Simulation summary

alpha-Al2O3 (space group R-3c), vacancy of Al, charge +1, spin 1, about C1 symmetry, nucleus: Al with 6 O at 1.84 to 1.96 Å, 1.91 Å from the atom with the most spin / DD-PBE0 on HSE06 geometries (remark: the state is in doubt) / ²⁷Al nuclear quadrupole coupling constant (NQCC): 6.46 MHz / Voronoi atomic spin population ρ: -0.006 electrons
AlN (aluminum nitride), As_Al, charge -3, spin 1/2, about C1 symmetry, nucleus: Al with 4 N at 1.86 to 1.90 Å, 4.8 Å from the atom with the most spin / r2SCAN on HSE06 geometries (remark: this charge is never the stable one) / ²⁷Al nuclear quadrupole coupling constant (NQCC): -2.77 MHz / Voronoi atomic spin population ρ: 0.009 electrons